First-principles data

Hf2PtNiSi2 (R3m, No. 160) was studied in PBEsol+DMFT, where its largest lasting moment of a d shell in the paramagnet equals 0.013 μB and its largest instantaneous moment of a d shell equals 1.020 μB. Within vdW-DF-cx+U+SOC, Mg3NiO4 (Cmmm) is found to have a largest spin moment on one atom of 1.765 μB and a largest orbital moment on one atom, in size of 0.174 μB.